Calculated properties

orthorhombic ordered MgSe0.25Te0.75 (space group Amm2) by GGA-PBEsol → electron band mass 0.20 m_e
trigonal Sn2Sb2Se5 (space group P-3m1) by rVV10 (remark: doubtful: the k-points may have missed a band edge, or a crossing of bands) → theoretical E_LUMO − E_HOMO 0.018 eV
monoclinic RbAgS3 (rubidium silver sulfide) (space group C2/c), (001) surface plane, 10.5 Å thick film by GGA-PBEsol → E_vac − E_VBM 4.6 eV
tetragonal Ti-Nb-Ga compound TiNb2Ga2 (space group P4/mbm), Ta at the Ti position (TaTi), site fraction 1/6 by r²SCAN+SOC (remark: doubtful: it includes the strain energy of another functional's geometry) → substitution energy E_sub -0.1 eV
monoclinic Ag2RbPS2Se2 (space group C2), Pb at the Ag position (PbAg), site fraction 1/8 by HSE → theoretical widest DOS gap near the Fermi level EF 1.110 eV, theoretical E_LUMO − E_HOMO 0.809 eV, cell spin magnetic moment 1 μ_B, largest atomic spin magnetic moment 0.270 μ_B
tetragonal Ti-W-Ru compound Ti3WRu2 (110) (space group P4/mmm), 6.5 Å thick film by r²SCAN → surface formation energy 2.9 J/m^2
monoclinic La-Cu-Al compound La3Cu3Al (space group P21/m), neutral La-site vacancy (VLa) (15-fold site), 28 atoms per supercell by GGA-PBEsol → average DOS within approximately ±0.4 eV of the Fermi level 0.912 states/eV per atom
wurtzite GaN (space group P63mc), Rh substituting for Ga, 1 in 18 by MACE-MPA-0 (machine-learned potential) → substitution energy E_sub 4.6 eV
triclinic ScSeS (010) (space group P-1), 9.6 Å thick film by HSE → average nearest-neighbor distance 2.455 Å, film thickness (nucleus to nucleus) 7.524 Å, minimum interatomic distance 2.377 Å
PtCu (space group I41/amd), neutral Pt vacancy, 32-atom cell, Pt-rich by HSE (remark: doubtful: it includes the strain energy of another functional's geometry) → E_form 1.0 eV
monoclinic SnGeSiC7 (space group Cm) by r²SCAN → formation enthalpy 0.7 eV atom⁻¹
A-type yttrium oxide (10-11), 5.5 Å thick film by HSE → E_vac − E_VBM 3.6 eV